compound	case	functional	potential energy change at 2.07 fs [eV]	potential energy change at 4.71 fs [eV]	potential energy change at 8.57 fs [eV]	potential energy change at 13.94 fs [eV]
H-terminated Si(110) (one H per surface Si) after addition of 2.4 HF per nm²	recoil ejection of H from the surface, kick along the outward normal to the H atom, which has 1 H-Si bond to the surface and lies 0.70 Å below the highest atom, 1.25 nm² cell at 0 K, one trajectory after a recoil of 3.897 eV	r2SCAN molecular dynamics	1.05	2.45	3.18	3.48